Computed values

With derived from AMSET without the carriers' screening of phonons (r²SCAN's bands fitted to HSE06's, with spin-orbit coupling), and from the phonons' Boltzmann equation (r²SCAN), we obtain for Cd4GeSe6 (Cc) a peak dimensionless figure of merit for electron carriers at 300 K with the calculated phonon thermal conductivity κ_ph of 0.0601.
With derived from AMSET without the carriers' screening of phonons (r²SCAN's bands fitted to HSE06's, with spin-orbit coupling), and from the phonons' Boltzmann equation (r²SCAN+rVV10), we obtain for Ba3ThTe7 (Imm2) a peak dimensionless figure of merit for electron carriers at 300 K with the calculated phonon thermal conductivity κ_ph of 0.347.
With derived from AMSET without the carriers' screening of phonons (r²SCAN's bands fitted to HSE06's, with spin-orbit coupling), and from the phonons' Boltzmann equation (r²SCAN), we obtain for Zn3TeS2 (Cc) a peak dimensionless figure of merit for electron carriers at 300 K with the calculated phonon thermal conductivity κ_ph of 0.0062.
Calculations on ordered BeTe0.75Se0.25 (P-4m2) with derived from AMSET without the carriers' screening of phonons (r²SCAN's bands fitted to HSE06's, with spin-orbit coupling), and from the phonons' Boltzmann equation (r²SCAN+rVV10) yield a peak dimensionless figure of merit for electron carriers at 300 K with the calculated phonon thermal conductivity κ_ph of 0.005.
With derived from AMSET without the carriers' screening of phonons (r²SCAN's bands fitted to HSE06's, with spin-orbit coupling), and from the phonons' Boltzmann equation (r²SCAN+rVV10), we obtain for Ta2Se9 (P-1) a peak dimensionless figure of merit for electron carriers at 300 K with the calculated phonon thermal conductivity κ_ph of 0.13.
Calculations on Cu2ZnGeTe2S2 (C2) with derived from AMSET without the carriers' screening of phonons (r²SCAN's bands fitted to HSE06's, with spin-orbit coupling), and from the phonons' Boltzmann equation (r²SCAN) yield a peak dimensionless figure of merit for electron carriers at 300 K with the calculated phonon thermal conductivity κ_ph of 0.0614.
With derived from AMSET without the carriers' screening of phonons (r²SCAN's bands fitted to HSE06's, with spin-orbit coupling), and from the phonons' Boltzmann equation (r²SCAN+rVV10), we obtain for chalcopyrite MgSnAs2 a peak dimensionless figure of merit for electron carriers at 300 K with the calculated phonon thermal conductivity κ_ph of 0.0138.
Calculations on Ge4Te3Se (R3m) with derived from AMSET without the carriers' screening of phonons (r²SCAN's bands fitted to HSE06's, with spin-orbit coupling), and from the phonons' Boltzmann equation (r²SCAN+rVV10) yield a peak dimensionless figure of merit for electron carriers at 300 K with the calculated phonon thermal conductivity κ_ph of 0.167.
Calculations on chalcopyrite CdSnP2 with derived from AMSET without the carriers' screening of phonons (r²SCAN's bands fitted to HSE06's, with spin-orbit coupling), and from the phonons' Boltzmann equation (r²SCAN+rVV10) yield a peak dimensionless figure of merit for electron carriers at 300 K with the calculated phonon thermal conductivity κ_ph of 0.0121.
Calculations on Nb2Se9 (P-1) with derived from AMSET without the carriers' screening of phonons (r²SCAN's bands fitted to HSE06's, with spin-orbit coupling), and from the phonons' Boltzmann equation (r²SCAN+rVV10) yield a peak dimensionless figure of merit for electron carriers at 300 K with the calculated phonon thermal conductivity κ_ph of 0.161.
With derived from AMSET without the carriers' screening of phonons (r²SCAN's bands fitted to HSE06's, with spin-orbit coupling), and from the phonons' Boltzmann equation (r²SCAN+rVV10), we obtain for ordered ZnSe0.75S0.25 (R3m) a peak dimensionless figure of merit for electron carriers at 300 K with the calculated phonon thermal conductivity κ_ph of 0.005.
Calculations on pyrite-type CdSe2 (Pa-3) with derived from AMSET without the carriers' screening of phonons (r²SCAN's bands fitted to HSE06's, with spin-orbit coupling), and from the phonons' Boltzmann equation (r²SCAN) yield a peak dimensionless figure of merit for electron carriers at 300 K with the calculated phonon thermal conductivity κ_ph of 0.2009.
With derived from AMSET without the carriers' screening of phonons (r²SCAN's bands fitted to HSE06's, with spin-orbit coupling), and from the phonons' Boltzmann equation (r²SCAN+rVV10), we obtain for Hg4BeIn2Te8 (I-4m2) a peak dimensionless figure of merit for electron carriers at 300 K with the calculated phonon thermal conductivity κ_ph of 0.108.
With derived from AMSET without the carriers' screening of phonons (r²SCAN's bands fitted to HSE06's, with spin-orbit coupling), and from the phonons' Boltzmann equation (r²SCAN+rVV10), we obtain for Cd4TeSeS2 (I-42m) a peak dimensionless figure of merit for electron carriers at 300 K with the calculated phonon thermal conductivity κ_ph of 0.0178.